{"compound": "GaNiPt", "space_group": "P6_3/mmc, #194", "method": "TASK", "remark": "doubtful: the average over energy may be far from the value at the Fermi level itself, and can even change the other way", "electronic density of states near the Fermi level (within about 0.2 eV) [states/eV per atom]": 0.327}
{"compound": "AgLi3SrBa3As4", "space_group": "Cm, #8", "method": "optB88-vdW", "remark": "doubtful: it includes the strain energy of another functional's geometry", "mixing energy relative to Ba4Li3AgAs4 and Sr4Li3AgAs4 in the Imm2 structure [meV/atom]": 6.635}